r²SCAN gives the K-Cu-Zn compound KCuZn12 (space group Fm-3c, #226) a computed energy band gap of 0.0 eV.
HSE06 gives Li3Sc7Ge4Mo12S42 (space group P1, #1) a computed energy band gap of 1.6 eV.
DD-r2SCANH with spin-orbit coupling gives RbTlSe (space group R3m) a computed energy band gap of 2.3 eV.
HSE06 gives TiFeGdPbO6 (space group P2_1, #4) a computed energy band gap of 3.1 eV.